Calculated properties

Calculations on CH3 on an initially clean (100) surface of TiN (coverage 0.86 per nm², intact) with vdW-DF2 yield a shortest bond from adsorbate C to surface Ti of 2.19 Å.